Computed values

Formula	Symmetry	System	Theory	Remark	Near-Fermi-level density of states (DOS, window half-width ≈ 0.2 eV) [states/eV per atom]
RhNiCu4 (110)	P4/mmm, no. 123	t_film = 5.4 Å	LDA	doubtful	1.149
Pt4Pd5Zn4	-	slab cut parallel to the (110) plane, about 14 Å thick, orientation given in the ordered crystal's axes, with gold in place of the outermost platinum	HISS	-	0.294